DFT (r2SCAN) run on vanadium aluminium carbide [P63/mmc, hexagonal], scandium at the vanadium position finished: magnetic moment of Sc = 0 μB, relaxation volume = 8.2 Å³, shortest Sc-C distance = 2.17 Å, shortest Sc-Al distance = 2.73 Å